Computed values

| crystal | symmetry | theory | remark | result |
|---|---|---|---|---|
| CaRh4As2 | No. 136 | DFT (r2SCAN) | - | reflectance at 450 nm 58 %; reflectance at 550 nm 64 %; reflectance at 633 nm 65 %; reflectance at 650 nm 64 % |
| KTl2F3 | No. 71 | DFT (r2SCAN) | - | minimum K–F interatomic distance 2.64 Å; minimum Tl–F interatomic distance 2.73 Å |
| CeZrGe2O8 | No. 119 | DFT (r2SCAN) | - | avg. Bader vol. (Ce) 14.4 Å³; avg. Bader vol. (Zr) 10.0 Å³; avg. Bader vol. (Ge) 8.0 Å³; avg. Bader vol. (O) 13.9 Å³ |
| Cs3NaIrO4 | No. 15 | DFT (r2SCAN) | - | electric field gradient V_zz at Na -3.04 ×10²¹ V/m²; quadrupole asymmetry parameter for sodium 0.85; absolute value of the nuclear quadrupole coupling constant of sodium 7.65 MHz; highest-frequency Na NQR line 4.27 MHz |
| Nb2V3Ir | No. 194 | DFT (r2SCAN) | metallic, and in good metals electrons carry most of the heat | Pugh's ductility index (B/G) 2.49; longitudinal acoustic velocity 6.03 km/s; transverse sound velocity 3.09 km/s; mean acoustic wave velocity 3.46 km/s; characteristic Debye temperature Θ 415 K; minimum lattice thermal conductivity 1.1 W/(m·K) |
| Ce2CoGe | P21/m | DFT (r2SCAN) | - | per-atom electron population of the occupied Ce(5d) states 2.4; barycentre of the filled part of the Ce 5d band referenced to the Fermi energy -2.08 eV; per-atom electron population of the occupied Ce(4f) states 1.1; barycentre of the filled part of the Ce 4f band referenced to the Fermi energy -1.03 eV; per-atom electron population of the occupied Co(3d) states 7.8; barycentre of the filled part of the Co 3d band referenced to the Fermi energy -2.45 eV |
| C6H8CuN6O8 | P21/c | hybrid DFT (HSE06) | - | calculated smallest valence-to-conduction band separation at the same k-point 3.83 eV |
| Np2Rh3Pt3 | No. 47 | DFT (r2SCAN) | - | avg. Bader vol. (Np) 16.6 Å³; avg. Bader vol. (Rh) 16.0 Å³; avg. Bader vol. (Pt) 18.3 Å³ |
| Rb2CdNp2Se6 | No. 12 | r²SCAN+rVV10 | - | DOS effective mass m_d* of the conduction band 13 m_e; effective density of states in the conduction band at room temperature 1.1e+21 per cm³; splitting between the lowest CB and the next like-spin CB 0.16 eV; valence-band hole effective mass 2.3 m_e; hole density-of-states effective mass 4.5 m_e; hole effective density of states (Nv) at room temperature 2.4e+20 per cm³ |
| Ir3CuGa4 | No. 139 | DFT (r2SCAN) | - | absolute value of the nuclear quadrupole coupling constant of gallium 27.2 MHz; highest-frequency Ga NQR line 13.7 MHz |
| K2Sc2Sb2S | No. 139 | r²SCAN+rVV10 | - | cell volume per atom 30.0 Å³/atom |
| K2GaCl4F | No. 123 | r²SCAN+rVV10 | - | DOS effective mass m_d* of the conduction band 0.57 m_e; effective density of states in the conduction band at room temperature 1.1e+19 per cm³; energy distance from the lowest conduction band to the next 2.92 eV; valence-band hole effective mass 1.6 m_e; hole density-of-states effective mass 2.1 m_e; hole effective density of states (Nv) at room temperature 7.6e+19 per cm³ |
| LaYPd4 | F-43m | DFT (r2SCAN) | - | real part ε_1 of the complex permittivity for 633 nm light -5.0; imaginary permittivity ε″ at 633 nm 19 |
| Y3Cu2 | No. 65 | DFT (r2SCAN) | - | resistivity–mean free path product along the worst axis 23.9 ×10⁻¹⁶ Ω m² |
| CsCuMgS2 | No. 67 | r²SCAN+rVV10 | - | m_e* along b 0.38 m_e; effective electron mass in the c direction 0.40 m_e; electron effective mass along a 0.54 m_e |
| Mg2Al5 | C2/c | DFT (r2SCAN) | - | Al-3p N(E_F) per eV per Al atom 0.30 |